LAK on r2SCAN geometries gives an O atom (bonded to 1 In, 2 Ga and 1 Zn at 1.83 to 2.24 Å) in InGaZnO4 in a low-density amorphous state at 5.53 g/cm³ (defect-free, quenched sample 2) (remark: such values missed their lab check; a learned potential made the glass) an oxygen-17 quadrupolar coupling C_Q of -2.98 MHz.